{"compound": "hafnium titanate(110)", "space_group": "Pmc21, No. 26", "system": "10.7 Å film", "method": "PBE", "E_vac − E_CBM [eV]": 4.30}
{"compound": "AlHN2Sn", "space_group": "P-6m2, No. 187", "system": "neutral Al_Sn, 30-atom cell", "method": "PBE", "remark": "doubtful", "cell spin magnetic moment [μ_B]": 0.375, "maximum spin magnetic moment on a single atom [μ_B]": 0.025}
{"compound": "nickel thallium aluminum nitride Ni6TlAlN2", "space_group": "P4/mmm, No. 123", "method": "PBEsol", "formation energy from the elements [eV atom⁻¹]": -0.15}
{"compound": "Pb3CdS4", "space_group": "R-3m", "method": "PET-OMat-S (machine-learned potential)", "V/N [Å^3/atom]": 25.4}